Within ωB97M-V/SMD//B3LYP-D4 with no outer waters, aqueous [B(C2H3O2)2(OH)(H2O)] (tetrahedral, singlet, ligand bound by 2 carboxyl O; ligand, in any protonation state: acetate) is found to have a lowest B–O(carboxyl) Wiberg bond index of 0.72, a highest B–O(carboxyl) Wiberg bond order of 0.73, a Wiberg bond order of the B–hydroxide bond of 0.94 and a B–OH2 Wiberg bond index of 0.56.